With r²SCAN, we obtain for NaTl3(SeO4)2 [No. 164] a calculated least direct gap with spin-orbit coupling of 3.68 eV.

With r²SCAN+rVV10, we obtain for RbSrTaSe4 [P21/m] a calculated least direct gap with spin-orbit coupling of 2.30 eV.

Calculations on Tl2Zn2Si8O19 [C2] with r²SCAN yield a calculated least direct gap with spin-orbit coupling of 4.51 eV.

With r²SCAN+rVV10, we obtain for Ba3Sr3Sb4As2 [No. 189] a calculated least direct gap with spin-orbit coupling of 0.73 eV.